DFT results

* Ba2V3O9 [P21], ion: H, by: interstitial, directions: 1: a learned potential (on structures that it relaxed and DFT didn't) MLIP migration barrier of interstitial H along the lowest-energy path 0.159 eV
* ordered Ba₀.₅Ca₀.₅O [R3̄m, no. 166], ion: H, by: interstitial, directions: 1: a learned potential (on structures that it relaxed and DFT didn't) MLIP migration barrier of interstitial H along the lowest-energy path 0.47 eV
* rock-salt MgO, ion: H, by: interstitial, directions: 1: a learned potential (on structures that it relaxed and DFT didn't) MLIP migration barrier of interstitial H along the lowest-energy path 0.45 eV
* Ta₂SrK₂O₇ [I4/mmm, no. 139], ion: H, by: interstitial, directions: 1: a learned potential (on structures that it relaxed and DFT didn't) MLIP migration barrier of interstitial H along the lowest-energy path 0.734 eV
* calcite-type VBO₃, ion: H, by: interstitial, directions: 1: a learned potential (on structures that it relaxed and DFT didn't) MLIP migration barrier of interstitial H along the lowest-energy path 0.878 eV
* scheelite-type MoSrO₄ [I4₁/a, no. 88], ion: H, by: interstitial, directions: 1: a learned potential (on structures that it relaxed and DFT didn't) MLIP migration barrier of interstitial H along the lowest-energy path 0.374 eV
* Ti₂CrO₆ [C2/m, no. 12], ion: H, by: interstitial, directions: 1: a learned potential (on structures that it relaxed and DFT didn't) MLIP migration barrier of interstitial H along the lowest-energy path 0.693 eV
* Ruddlesden–Popper Mn₂Ca₃O₇ [Cmc2₁, no. 36], ion: H, by: interstitial, directions: 1: a learned potential (on structures that it relaxed and DFT didn't) MLIP migration barrier of interstitial H along the lowest-energy path 0.332 eV
* MnCaO₃ [Pnma, no. 62], ion: H, by: interstitial, directions: 1: a learned potential (on structures that it relaxed and DFT didn't) MLIP migration barrier of interstitial H along the lowest-energy path 0.528 eV
* Sc5As4Te [Immm], ion: H, by: interstitial, directions: 1: a learned potential (on structures that it relaxed and DFT didn't) MLIP migration barrier of interstitial H along the lowest-energy path 0.33 eV
* Ca₄GdO₁₀B₃ [Cm, no. 8], ion: H, by: interstitial, directions: 1: a learned potential (on structures that it relaxed and DFT didn't) (remark: here with no correction for the supercell's size) MLIP migration barrier of interstitial H along the lowest-energy path 0.804 eV
* VSc₃O₆ [Ia3̄, no. 206], ion: H, by: interstitial, directions: 1: a learned potential (on structures that it relaxed and DFT didn't) MLIP migration barrier of interstitial H along the lowest-energy path 0.932 eV
* Pd₆B [C2/c, no. 15], ion: H, by: interstitial, directions: 1: a learned potential (on structures that it relaxed and DFT didn't) MLIP migration barrier of interstitial H along the lowest-energy path 0.15 eV
* VAl₂O₅ [Cmcm, no. 63], ion: H, by: interstitial, directions: 1: a learned potential (on structures that it relaxed and DFT didn't) MLIP migration barrier of interstitial H along the lowest-energy path 0.732 eV